Calculated properties

We ran HSE06 on the N_O defect in a-Ga-Zn-O (Ga/Zn = 2/1) (in place of an O atom that had two Ga neighbors at 1.83 and 1.84 Å and one Zn neighbor at 2.02 Å) (remark: a learned potential made the glass; not checked against measurements, and a related check on crystals missed; a single hole may be bound too weakly; one site in one model) and found that its transition level below conduction band (+1/0) is 1.95 eV, its transition level below conduction band (0/-1) is 0.74 eV, its transition level above valence band (+1/0) is 1.20 eV and its transition level above valence band (0/-1) is 2.42 eV.
When the band of the Ge-C stretch of CH3 bonded to Ge (one mode per cell) at the reacting site after the step SiH3CH3(g) → SiH3* + CH3* (at the two atoms of one dimer (bare Ge and bare Ge)) on otherwise H-covered Si(001)-2×1 (2.4 nm² cell) is calculated with rev-vdW-DF2 (remark: not checked against measurements; the product may have lower forms), the infrared intensity (per cell, field normal to the surface) is 2.1 km/mol.
We ran r2SCAN+rVV10//rev-vdW-DF2 on the surface reaction Rh(CH3)(PF3)2* + H* ⟶ Rh(PF3)2* + CH4* on the Rh(100) slab (remark: the same calculation in rev-vdW-DF2 missed its lab check; a bond is so stretched that an adsorbate may be little more than its pieces; the barrier may be far too high, as the path may not begin at the reactant's lowest pose) and found that its activation barrier from the separately adsorbed reactants is 0.86 eV.
We ran r2SCAN with a full core hole on an O atom (neighbours Ga at 1.88 Å (which has 4 O), Zn at 1.97 Å (4 O), Zn at 1.99 Å (4 O), Zn at 2.13 Å (5 O)) in amorphous indium gallium zinc oxide with an atomic ratio of In:Ga:Zn = 1:1:2 (defect-free quenched configuration #8, spectral broadening 1 eV, measured ZnO peak used as the energy calibration standard) (remark: not checked against measurements; a learned potential made the glass) and found that its peak cross-section of the O K-edge absorption (1st of 3 peaks) is 1.36 Mb, its peak cross-section of the O K-edge absorption (2nd of 3 peaks) is 0.81 Mb and its peak cross-section of the O K-edge absorption (3rd of 3 peaks) is 0.48 Mb.
We ran collision theory for hard spheres 5 Å across on the gas-phase ligand exchange AlH(CH3)2 + Al(N(CH3)2)3 → AlH(N(CH3)2)(CH3) + Al(N(CH3)2)2(CH3) (remark: not checked against measurements; no saddle was found, and the real rate may be far lower; the pair may be trapped as a complex) and found that its log10 of an upper bound on the rate constant in cm³ molecule⁻¹ s⁻¹ (100 °C, high-pressure limit) is -9.5, its log10 of an upper bound on the rate constant in cm³ molecule⁻¹ s⁻¹ (200 °C, high-pressure limit) is -9.4, its log10 of an upper bound on the rate constant in cm³ molecule⁻¹ s⁻¹ (300 °C, high-pressure limit) is -9.4 and its log10 of an upper bound on the rate constant in cm³ molecule⁻¹ s⁻¹ (400 °C, high-pressure limit) is -9.3.
We ran LC-ωPBE-D3(BJ)/SMD//B3LYP-D4 on the aqueous cleavage of the Si-O bond of Si(CH=CH2)(CH3)2-OSiH3 (a cluster model of a silylated oxide or low-k film) by acid hydrolysis with H3O⁺ (extra explicit H2O: 3, etchant: 1 mol/L, pathway: direct, no adduct) (remark: this method missed its lab check; probably too high, as the hydronium must stay beside the bond) and found that its Gibbs energy barrier at 25 °C (largest rise from the reactants or any minimum reached first) is 92.2 kJ/mol and its log10 of the Eyring rate per bond in s⁻¹ (25 °C, 1 mol/L of etchant) is -3.4.
When the 13 non-hydroxyl O atoms (those within 4 Å of the defect) at interstitial H (charge -1; as a hydroxyl; nearest metals Ga at 2.6 Å, Ga at 2.7 Å, In at 2.9 Å, Ga at 3.0 Å and Ga at 3.4 Å) in amorphous InGaZnO4 is calculated with r2SCAN (remark: not checked against measurements; a learned potential made the glass; metals trap two of the electrons, and in HSE06 such forms are almost never as stable as charge +1; includes a lasting rearrangement of the glass; without the cell's charged background, about 0.2 eV higher per unit of positive charge), the mean initial-state O 1s binding-energy shift (relative to the same atoms without the defect) is 0.00 eV.
We ran r2SCAN on HSE06 geometries on C on N's site next to O on N's site in BN (F-43m) (charge +1, spin 1/2, about C1 symmetry, nucleus: C with 4 B at 1.53 to 1.72 Å, part of the defect and with the most spin) (remark: in a test radical the isotropic part was over 25% off the all-electron value) and found that its isotropic ¹³C hyperfine coupling a is 33.7 MHz and its axial ¹³C hyperfine coupling b (A∥ = a + 2b) is 36.7 MHz.
We ran ωB97M-V/SMD//B3LYP-D4 with 12 explicit outer waters on aqueous [Sc(C2O4)2(H2O)3]⁻ (pentagonal bipyramidal, singlet, ligand bound by 4 carboxyl O; ligand, in any protonation state: oxalate) and found that its total intrinsic atomic orbital charge on the outer waters is -0.02 e.
When an O atom (bonded to 1 In and 2 Ga at 1.86 to 2.22 Å) in amorphous In-Ga oxide (In:Ga = 1:5) (defect-free, quenched sample 6) is calculated with r2SCAN (remark: such values missed their lab check; a learned potential made the glass), the quadrupole coupling C_Q of ¹⁷O is 4.84 MHz and the field-gradient asymmetry η is 0.54.
When the reaction Sc(Me-amd)Cp2* → ScCp2* + Me-amd* on Sc/Si-terminated ScSi(010) (axes c < a < b) (Me-amd: N,N'-dimethylacetamidinate) is calculated with harmonic transition-state theory on RPBE//rev-vdW-DF2 (remark: an adsorbate's ring lies on the surface, and has nearly left its metal), the log10 of the forward rate constant in s⁻¹ (200 °C) is 8.1, the log10 of the forward rate constant in s⁻¹ (300 °C) is 9.1 and the log10 of the forward rate constant in s⁻¹ (400 °C) is 9.8.
When the reaction GeH3SiH3(g) + H* → GeH3* + SiH4(g) (exchange with a surface group; the two bonds swap partners) at a surface Sn atom next to Ge on H-covered Ge(001)-2×1 (2.56 nm² cell) is calculated with HSE06-D3(BJ)//r2SCAN+rVV10 (remark: not checked against measurements; the path's product lies well above the lowest), the reverse barrier (from the adsorbed products) is 0.91 eV.
We ran r2SCAN on an O atom (bonded to 2 Ga and 1 Zn; to 1 In, 2 Ga and 1 Zn without the defect; 2.42 Å from the defect) at interstitial H (charge +1; as a hydroxyl; nearest metals Zn at 2.5 Å, Ga at 2.6 Å, In at 2.6 Å, Ga at 2.8 Å and Ga at 2.8 Å) in amorphous In-Ga-Zn oxide (In:Ga:Zn = 1:4:1) (remark: such values missed their lab check; a learned potential made the glass; includes a lasting rearrangement of the glass) and found that its quadrupole coupling C_Q of ¹⁷O is 3.18 MHz and its field-gradient asymmetry η is 0.26.
When Fe-doped wurtzite GaN with Fe on 4.17% of cation sites (fully relaxed, single Ga46Fe2N48 SQS, single domain) is calculated with r2SCAN (remark: the same calculation in r2SCAN+rVV10 missed its lab check), the piezoelectric constant d33 is 2.5 pm/V, the piezoelectric constant d31 is -1.3 pm/V, the piezoelectric constant d15 is -2.8 pm/V and the piezoelectric constant d33,f of a clamped film (along c) is 1.84 pm/V.
We ran r2SCAN with HSE06 band edges + a hydrogenic model with r2SCAN's band mass on the silver interstitial (Ag_i) in zinc-blende CdS (F-43m, no. 216) (dopant-favourable growth limit, μ_Ag − μ_Ag(elemental) = 0 eV) (remark: a lower state may be missing; not checked against measurements) and found that its formation energy with Fermi level at valence band top (charge 0) is 1.73 eV.
We ran HSE06 on r2SCAN geometries on a Zn atom (bonded to 4 O at 1.95 to 2.10 Å) in amorphous InZnO_x (In/Zn = 1/1) (no defects, quench #7) (remark: such values missed their lab check; a learned potential made the glass) and found that its quadrupole coupling C_Q of ⁶⁷Zn is -18.9 MHz.
When a Ga atom (bonded to 4 O; 3.30 Å from the defect) at interstitial H (charge -1; as H on metal; nearest metals Ga at 1.6 Å, In at 1.9 Å, Ga at 2.9 Å, Ga at 3.3 Å and In at 3.6 Å) in amorphous In-Ga oxide (In:Ga = 1:2) is calculated with r2SCAN (remark: such values missed their lab check; a learned potential made the glass; usually not the lowest form at this charge), the quadrupole coupling C_Q of ⁷¹Ga is -22.0 MHz and the field-gradient asymmetry η is 0.85.
We ran TASK on interstitial-type O defect near the boundary of non-crystalline ZrO2 on non-crystalline Al2O3 (on the amorphous ZrO2 side of interface 1 at 5.3 Å, 1 O + 2 Zr neighbours in the +2 state and 3 Zr in the -2 state) (remark: one site in one model; the defect moves or rebonds away from this site; the same calculation in HSE06 missed its lab check) and found that its effective correlation energy U (charge +1) is 0.62 eV.
We ran r2SCAN+rVV10 on the reaction O-AlMeCl* + O3 → O-AlCl(CH2-OOOH)* (oxidant's insertion; following O-H* + AlMe2Cl → O-AlMeCl* + CH4; the grafted Al is bonded to one O and one OH of the surface) on alpha-cristobalite SiO2 (101) surface, single silanol coverage 4.9 /nm² (slab model with a 1.63 nm² lateral cell) and found that its zero-point correction to the adsorption energy before reaction is 0.04 eV and its zero-point correction to the reaction energy (from the separated reactants to the product) is 0.16 eV.
When the beryllium–nitrogen complex (Be_In–N_P) in ZB InP (minimum-energy configuration at every charge state) is calculated with r2SCAN (remark: the pair may not be bound; one charge would lose its carrier to a band), the transition level above valence band (+2/-1) is -0.17 eV, the pressure coefficient of the transition level's height above the valence band (+2/-1) is -137 meV/GPa and the pressure coefficient of the transition level's depth below the conduction band (+2/-1) is 223 meV/GPa.
We ran a mean-field microkinetic model on rev-vdW-DF2 (worse than guessing on published processes) on thermal ALD of W on W(110) from W(C6H6)2, then N2O (doses: 10 Pa for 2 s then 100 Pa for 10 s, with 5 s purges) (remark: this model missed its lab check; the model has no sink for the precursor's carbon, so any that stays limits growth; saturation is unsure, as dense layers rebuild the surface; no growth of W, with solid W17O47 favoured; that may be false, as this functional puts deposition too far uphill; the lack of growth may be false, as a ligand can't leave in the model) and found that its net W growth per cycle (100 °C) is 0.00 atoms/nm², its net W growth per cycle (200 °C) is 0.00 atoms/nm² and its net W growth per cycle (300 °C) is 0.00 atoms/nm².
We ran optB86b-vdW on r2SCAN geometries on platinum diffusing by the vacancy mechanism in IrO2 (P4_2/mnm, no. 136) (replacing iridium, with an iridium-site vacancy as its partner) (remark: not checked against measurements; a structure wasn't relaxed in its final electronic state) and found that its solute-vacancy binding energy (positive if they attract) is 0.08 eV.
When the reaction AlH2(CH3O)* → AlH(CH3O)* + H* on Al-terminated D023-ZrAl3(110) is calculated with harmonic transition-state theory on RPBE//rev-vdW-DF2, the log10 of the forward rate constant in s⁻¹ (200 °C) is 11.1, the log10 of the forward rate constant in s⁻¹ (300 °C) is 11.5, the log10 of the forward rate constant in s⁻¹ (400 °C) is 11.8, the log10 of the backward rate constant in s⁻¹ (300 °C, per site at unit coverages) is 11.9 and the log10 of the reaction probability per collision from the gas (300 °C) is 0.0.
We ran ωB97M-V/SMD//B3LYP-D4 with no outer waters on [As(H2PO4)2(OH)] in water (trigonal pyramidal, singlet, ligand bound by 2 phosphoryl O, protonated at phosphoryl O ×4; ligand, in any protonation state: phosphate) and found that its HOMO energy is -11.258 eV, its LUMO energy (may be a diffuse state) is 0.809 eV, its continuum solvation energy is -105.4 kJ/mol and its dipole moment is 7.37 D.
When cadmium replacing tantalum (Cd_Ta) in orthorhombic Ta3N5 (8f position, CN = 6 (N), average neighbour distance 2.09 Å) is calculated with r2SCAN with HSE06 band edges (remark: such peaks were too low in GaN), the emission peak if radiative (hole capture at charge +2) is 0.69 eV.
We ran HSE06 on Y on Hf's site next to interstitial H in HfSiO4 (I41/amd) (charge -1, spin 1/2, about C1 symmetry, nucleus: Y with 8 O at 2.22 to 2.41 Å and 1 H at 2.71 Å, part of the defect, 2.71 Å from the atom with the most spin) (remark: this charge is never the stable one) and found that its net spin on the atom (in its Voronoi cell) is -0.004 electrons, its net s spin on the atom (in its PAW sphere) is -0.001 electrons, its net p spin on the atom (in its PAW sphere) is -0.002 electrons, its net d spin on the atom (in its PAW sphere) is -0.004 electrons and its net f spin on the atom (in its PAW sphere) is -0.001 electrons.
When W migration by the vacancy mechanism in MoP (P-6m2) (on Mo's site, paired with a vacancy of Mo) is calculated with PBEsol on r2SCAN geometries (remark: not checked against measurements; a structure wasn't relaxed in its final electronic state; activation energies built on it missed their lab check), the migration barrier (within the (001) plane) is 4.50 eV, the upper bound on the migration barrier (in all three dimensions) is 5.89 eV and the top of the highest hop in which the guest moves (above the lowest guest-vacancy pair) is 4.50 eV.
When the elementary step SiClN(C(CH3)(NCH(CH3)2))(CH(CH3)2)(ads) → iPr-amd(ads) + SiCl(ads) on NiSi(010) with Ni/Si termination, indexed with axes b < a < c (iPr-amd: N,N'-diisopropylacetamidinate) is calculated with RPBE//rev-vdW-DF2 (remark: not checked against measurements; may include a sideways shift of the top layer, which this method favours), the reaction energy (each species adsorbed separately) is -1.08 eV.
We ran r2SCAN on interstitial N at the coincidence interface of Si-terminated NiSi2(111) with N-terminated TiN(111) (minimum-energy interstitial site, 1 solute atom/0.88 nm², supercell matching 7:12 surface cells, rotation θ = 10.9°, ε(TiN) = -2.8%, -2.8%) (remark: not checked against measurements; an idealized interface, with no sites tried inside the TiN) and found that its segregation energy from an interstitial site in bulk NiSi2 (negative if bound) is -1.91 eV.
When Ti5Si3 deposited by thermal ALD on Si/Ti-terminated Ti5Si3(0001), Ti(CH3CH(CH3)O)4 then SiH2Cl2 (doses: 10 Pa for 2 s then 100 Pa for 10 s, with 5 s purges) is calculated with a mean-field microkinetic model on r2SCAN+rVV10//rev-vdW-DF2 (worse than guessing on published processes) (remark: this model missed its lab check; the model has no sink for the precursor's carbon, so any that stays limits growth; some by-products' volatility is assumed; etching, with solid SiO2 favoured; that may be false, as this functional puts deposition too far uphill), the net Si growth per cycle (300 °C) is -0.13 atoms/nm² and the net Ti growth per cycle (300 °C) is -0.21 atoms/nm².
We ran B2GP-PLYP-D3(BJ)//ωB97X-D3(BJ) on gaseous InF3(CO) (name: carbonyltrifluoroindium) (remark: not checked against measurements) and found that its adiabatic electron affinity (the anion is in loosely held pieces) is 2.10 eV and its anion vertical detachment energy (the anion is in loosely held pieces) is 3.69 eV.
When the ruthenium interstitial (Ru_i) in 3R-MoS2 is calculated with HSE06 (remark: a lower state may be missing; less sure for a partly filled d or f shell; a charge may not be stable; this method missed its lab check), the transition level below conduction band (-1/-2) is 0.14 eV.